compound  symmetry  system  method  result
tetragonal ZrCuSiP (1 0 0)  P4/nmm  5.3 Å film  GGA-PBEsol  ⟨d_NN⟩ 2.434 Å; film thickness t from the outermost nuclear positions 3.636 Å; minimum interatomic distance 2.286 Å
Li2Au5  C2/m  (100) surface, 9.4 Å film  GGA-PBEsol  ⟨d_NN⟩ 2.720 Å; film thickness t from the outermost nuclear positions 8.257 Å; minimum interatomic distance 2.676 Å
orthorhombic TaW (0 1 0)  Cmmm  13.9 Å film  GGA-PBE  ⟨d_NN⟩ 2.760 Å; film thickness t from the outermost nuclear positions 11.58 Å; minimum interatomic distance 2.699 Å
orthorhombic CdSb (0 1 0)  Pbca  8.3 Å film  r²SCAN  ⟨d_NN⟩ 2.800 Å; film thickness t from the outermost nuclear positions 6.010 Å; minimum interatomic distance 2.774 Å
monoclinic Ge3STe2 (0 1 0)  Cm  8.1 Å film  GGA-PBEsol  ⟨d_NN⟩ 2.606 Å; film thickness t from the outermost nuclear positions 6.458 Å; minimum interatomic distance 2.428 Å
orthorhombic ZrMoS4  Pmmn  atomically thin sheet, 2 layers  PBE+D3(BJ)  ⟨d_NN⟩ 2.446 Å; thickness t measured between outermost atomic centres 9.155 Å; mean interlayer distance 5.949 Å
orthorhombic HfTa2Si6 (0 0 1)  C222  13.3 Å film  r²SCAN  ⟨d_NN⟩ 2.577 Å; film thickness t from the outermost nuclear positions 11.23 Å; minimum interatomic distance 2.551 Å
orthorhombic InGa2As3 (0 1 0)  Cmc21  7.1 Å film  r²SCAN  ⟨d_NN⟩ 2.444 Å; film thickness t from the outermost nuclear positions 5.368 Å; minimum interatomic distance 2.364 Å
NbVO5  Cm  (010) surface, 5.6 Å film  GGA-PBEsol  ⟨d_NN⟩ 1.732 Å; film thickness t from the outermost nuclear positions 4.975 Å; minimum interatomic distance 1.594 Å
rhombohedral BiSbSe2Te  R3m  atomically thin sheet, 1 layer  PBE+D3(BJ)  ⟨d_NN⟩ 2.899 Å; thickness t measured between outermost atomic centres 7.255 Å; lattice parameter a 4.142 Å
orthorhombic Ta2WCN2 (0 1 0)  Amm2  13.8 Å film  GGA-PBE  ⟨d_NN⟩ 2.047 Å; film thickness t from the outermost nuclear positions 12.69 Å; minimum interatomic distance 1.972 Å
HfZr  R-3m  (10-10) surface, 4.5 Å film  GGA-PBEsol  ⟨d_NN⟩ 2.942 Å; film thickness t from the outermost nuclear positions 2.731 Å; minimum interatomic distance 2.898 Å